{"compound": "C7H8As2O2", "space_group": "Cc", "method": "r2SCAN+rVV10", "remark": "doubtful", "hole mass (harmonic mean over directions) [m_e]": 2.817}
{"compound": "moganite (SiO2)", "system": "+3% [010]/[001] shear strain", "method": "PET-MAD-S 1.6 (machine-learned potential)", "energy relative to the unstrained cell [meV/atom]": 0.535, "shear stress [GPa]": 0.377}
{"compound": "TiSi2C3", "space_group": "No. 36", "method": "HSE06", "calculated smallest direct gap [eV]": 2.341}
{"compound": "MoPtAgAl", "space_group": "F-43m", "method": "PET-OMat-S (machine-learned potential)", "remark": "doubtful: the cell is unstable against strain in DFT", "elastic constant C11 [GPa]": 157.4, "elastic constant C12 [GPa]": 175.6, "elastic constant C44 [GPa]": 77.78}
{"compound": "Ca2B2SiO7", "space_group": "P-421m", "system": "+2% uniaxial strain along [100], other dimensions held", "method": "PBEsol", "remark": "doubtful", "hole mass (harmonic mean over directions) [m_e]": 6.209}
{"compound": "Y3In5", "space_group": "Cmmm", "method": "r2SCAN+SOC", "density of states within about 0.2 eV of the Fermi level [states/eV per atom]": 0.458}
{"compound": "CoCu3", "space_group": "I4/mmm", "method": "LDA", "magnetocrystalline anisotropy per volume (positive for an easy axis) [MJ/m³]": 0.282, "orbital moment of the most magnetic element [μB]": 0.091, "Poisson's ratio (Hill average)": 0.335, "longitudinal speed of sound in a polycrystal [km/s]": 5.586, "transverse speed of sound in a polycrystal [km/s]": 2.781, "elastic Debye temperature [K]": 421.9}
{"compound": "CrTi2MoN4", "space_group": "No. 160", "system": "lattice parameters set to CrTi2ZrN4 values", "method": "PBEsol", "net magnetic moment [μB/atom]": 0.23}
{"compound": "Ni2B", "space_group": "No. 194", "method": "SCAN", "density of states within about 0.2 eV of the Fermi level [states/eV per atom]": 0.605}
{"compound": "ordered Mo3Sn0.5Si0.5", "space_group": "No. 123", "method": "PBEsol", "elastic constant C33 [GPa]": 304.9, "elastic constant C44 [GPa]": 97.13, "Poisson's ratio (Hill average)": 0.388, "longitudinal speed of sound in a polycrystal [km/s]": 5.712, "transverse speed of sound in a polycrystal [km/s]": 2.448, "elastic Debye temperature [K]": 331.0}
{"compound": "EuPt5", "space_group": "P6/mmm", "method": "PBEsol+SOC", "net magnetic moment [μB/atom]": 1.08}
{"compound": "α-ThSi2-type LaSi2", "experiment": "formation enthalpy -44.4 kcal/mol (298 K)", "method": "r2SCAN+D3(BJ)", "formation energy [eV/atom]": -0.74}